DFT results

| Compound | Space group | Case | Functional | Result |
|---|---|---|---|---|
| A-lanthanum oxide | - | substitutional N on the O site next to substitutional Si on the La site (N_O–Si_La), C1-symmetric defect at the 4-fold O site, q = +3 | HSE06 at r2SCAN's lattice | N-O bond distance at the defect site 1.348 Å; average Si–O bond length over 3 bonds to the defect Si 1.634 Å |
| cubic yttrium oxide | Ia-3 | substitutional Ca on the Y site next to substitutional N on the O site (Ca_Y–N_O), q = +1, point group C1 | PBEsol at r2SCAN's lattice | N-O bond distance at the defect site 1.385 Å |
| bixbyite In2O3 | Ia-3 | N on O's site next to Ti on In's site, charge +2, C1 symmetry | HSE06 at r2SCAN's lattice | N-O bond distance at the defect site 1.476 Å |
| monoclinic zirconia | P2₁/c | substitutional N on the O site next to substitutional Ti on the Zr site (N_O–Ti_Zr), C1-symmetric defect at the 3-fold O site, q = +2 | r2SCAN | N-O bond distance at the defect site 1.371 Å; total spin moment m_spin 1 Bohr magnetons |